DFT results

- MnAuAl2 in P4/mmm: r2SCAN meta-GGA abs. cross section per particle volume (small sphere in water, 400–700 nm) 18 μm²/μm³, abs. cross section per particle volume (small sphere in water, 700–1350 nm) 5.9 μm²/μm³
- Ca2InGaO5 in Cmc21: HSE06 hybrid DFT computed minimum direct energy gap 4.16 eV, computed E_g^SOC 4.07 eV
- MnV4S8 in P63/mmc: r2SCAN meta-GGA magnetization M 0.00 μB per atom
- K14Ba2O9 in P-3: r2SCAN meta-GGA E_above_hull 12 meV atom⁻¹, cohesive energy per atom 3.07 eV atom⁻¹, calculated density 2.77 g/cc